an O vacancy with added N near the interface of amorphous Al2O3 on amorphous InGa3Zn2O8, 0.4 Å into the amorphous Al2O3 from interface 2 by DFT (r2SCAN) (remark: one site in one model; a metastable level in HSE06; the same calculation in HSE06 missed its lab check) -> Et − Ev (0/-1), a-InGa3Zn2O8 0.99 eV